First-principles data

Calculations on a Ga atom (bonded to 5 O; 2.94 Å from the defect) at interstitial H (charge +1; as a hydroxyl; nearest metals In at 2.5 Å, Zn at 2.6 Å, Zn at 2.8 Å, Ga at 2.9 Å and Zn at 3.2 Å) in a-InGaZnO₄ (low density, 5.53 g/cc) with DFT (r2SCAN) (remark: not checked against measurements; a learned potential made the glass; without the cell's charged background, about 0.2 eV higher per unit of positive charge; with the core hole its sign may differ) yield a Ga 1s BE shift (initial state only) vs. mean Ga BE of the defect-free film of 0.14 eV and a defect-induced initial-state shift in the Ga 1s binding energy of the same atom of -0.02 eV.

Calculations on substitutional Ge on the B site in zinc blende boron monophosphide in F4̄3m (q = +1, n_def = 1 × 10²⁰ cm⁻³, no scattering by free carriers) with r2SCAN + T-matrix and Boltzmann transport (remark: this method missed its lab check on dopants that give free carriers) yield an average phonon-defect scattering rate at 1.5 THz due to force-constant changes only of 0.010 ns⁻¹, an average phonon-defect scattering rate at 2 THz due to force-constant changes only of 0.032 ns⁻¹, an average phonon-defect scattering rate at 3 THz due to force-constant changes only of 0.18 ns⁻¹, an average phonon-defect scattering rate at 4 THz due to force-constant changes only of 0.69 ns⁻¹, an average phonon-defect scattering rate at 6 THz due to force-constant changes only of 7.5 ns⁻¹ and an average phonon-defect scattering rate at 8 THz due to force-constant changes only of 55 ns⁻¹.

With RPBE//rev-vdW-DF2, we obtain for the surface reaction CH₃C(CH₂)CH₃_ads → CH₃C(CH₂)CH₂_ads + H_ads on single-crystal Mo(110) an energy barrier for the surface reaction from the adsorbed initial state of 0.47 eV and a transition-state energy referenced to the vapor-phase reactant of 0.10 eV.

Calculations on PEt3 adsorbed on bare Cu(111) (coverage 0.67 per nm², intact) with r2SCAN+rVV10 (remark: this method missed its lab check) yield a binding energy to the surface (negative if bound) of -1.99 eV.

With rev-vdW-DF2, we obtain for CH2OH adsorbed on Ir(111) (remark: this method missed its lab check) a formation energy w.r.t. CH₄(g) + H₂O(g) + H₂(g) of 0.74 eV.

With ωB97M-V//r2SCAN+rVV10, we obtain for the ligand transfer O* + NbF5 → O-NbF4* + F*, which hands F to a top Ga atom (originally bonded to 3 O) on bare β-Ga2O3(010) (1.37 nm² cell) (remark: not checked against measurements; a higher saddle may lie on the way; a ligand has nearly transferred in the adsorbed state; the saddle may be that of another motion; the surface is metastable, as it has a lower form) an intrinsic activation energy (relative to the adsorbed reactant) of 0.21 eV.

Calculations on a Zn atom (bonded to 3 O; to 4 O without the defect; 3.45 Å from the defect) at an O vacancy holding one H (charge +1; as H on metal; the missing O was bonded to 1 In, 1 Ga and 2 Zn; nearest metals Zn at 1.9 Å, In at 2.0 Å, Ga at 2.9 Å, Zn at 3.5 Å and Zn at 3.6 Å) in amorphous In-Ga-Zn oxide (In:Ga:Zn = 5:1:6) with LAK on r2SCAN geometries (remark: such values missed their lab check; a learned potential made the glass; includes a lasting rearrangement of the glass) yield a zinc-67 quadrupolar coupling C_Q of 52.7 MHz.

Calculations on the etch step (*O)2Si(OH)2 + HI(g) → (*O)2SiI(OH) + H2O(g) (HI replacing OH) on hydroxylated α-quartz SiO₂(0001) with 9.7 geminal silanols per nm² (1.44 nm² surface cell) with HSE06-D3(BJ)//r2SCAN+rVV10 (remark: not checked against measurements) yield an adsorption energy before reaction (negative if bound) of -0.28 eV, a net reaction energy including product desorption, relative to the separated reactants of 0.56 eV, a reaction energy from the separated reactants to the adsorbed products, before desorption of 0.02 eV and a desorption energy of the product molecule of 0.54 eV.